At the PBEsol ΔSCF on r2SCAN+rVV10 geometries level, a surface O atom (bonded to H and Si, and to Hf of the adsorbate; level with the adsorbate-free surface's top heavy atom) beside the adsorbed product of the step Hf-O-H* + HfCl4 → Hf-O-HfCl3* + HCl (earlier: HfCl4 binds at O-H and loses Cl as HCl, then H2O replaces the grafted group's Cl with OH, releasing HCl (three times)) on (101) face of alpha-cristobalite SiO2 carrying 4.9 hydroxyls per square nanometre as single silanols (0.61 nm⁻² coverage) (remark: its lab check passed, but had no case like this; the product may have lower forms) shows an O 1s core-level binding energy (CLBE, from the surface's pre-adsorption vacuum level, aligned to one measured peak) of 539.72 eV and an O 1s BE shift from the substrate signal of 1.78 eV.